Computed values

Boltzmann equation in r2SCAN predicts that KMgAs in P4/nmm, #129 has a coherence fraction κC/(κP + κC) at 300 K from r2SCAN BTE calculations of 2 %, an orientationally averaged κ_lat at 300 K from r2SCAN of 4.47 W m⁻¹ K⁻¹, an anisotropy factor κ_lat(max)/κ_lat(min) at T = 300 K from the BTE with the r2SCAN meta-GGA of 3.07, a lattice thermal conductivity along the least conductive direction at 300 K (BTE, r2SCAN) of 1.88 W m⁻¹ K⁻¹ and an average phonon linewidth-to-frequency ratio at 300 K from the Boltzmann transport equation with r2SCAN of 1.4 %.